A neutral Ni monovacancy (6-fold site) in rhombohedral Ni9 W4 (R3̄m) (nickel-rich, 52 atoms/cell) was studied in MACE-MPA-0 (machine-learned potential), where its ΔEf equals 1.21 eV. monoclinic Cd1 Hg1 S3 Se1 Zn2 (Cm) was studied in Stillinger-Weber (force field), where its volume per atom equals 23.1 A^3/atom. The (110) surface of Zr2Ni2In (Cmmm) (3.8 Å film) was studied in r2SCAN+rVV10, where its vacuum work function equals 3.65 eV. Within vdW-DF, monoclinic Ni4 Pt5 (C2/m) is found to have a magnetic moment per atom of 0.49 μ_B/atom.